gaseous GeHF2Cl⁻, doublet, anion of: chlorodifluorogermane
functional: ωB97X-D3(BJ)
ZPE: 0.329 eV
lowest normal-mode frequency (harmonic): 112 1/cm
highest harmonic frequency: 1999 1/cm

bare Co(0001), reaction CoCp2 → C10H9Co* + H* (by C-H scission; CoCp2 = bis(cyclopentadienyl)cobalt) at a full inhibitor layer of (dimethylamino)trimethylsilane (bound by SiMe3(NMe2) → SiC5H14N* + ½ H2; 2.0 per nm²), 1.47 nm² cell
functional: optB88-vdW//r²SCAN+rVV10
remark: not checked against measurements; its electronic state is in doubt; the inhibitors move aside, over an unknown barrier
ΔE‡ (from the adsorbed state): 0.45 eV
reaction energy before product desorption, relative to the separated reactants: -1.03 eV